DFT results

a-InGaZnO$_4$ (cooling rate 270 K/ps), O atom (bonded to 3 Ga at 1.85 to 1.90 Å), defect-free, melt-quenched sample 6 by LAK on r2SCAN geometries (remark: such values missed their lab check; a learned potential made the glass) => ¹⁷O quadrupolar coupling constant C_Q 5.15 MHz